1. PbPdCo2O4 (P2/m): PBEsol mean distance from the Pd site to its 2 nearest neighbours 2.176 Å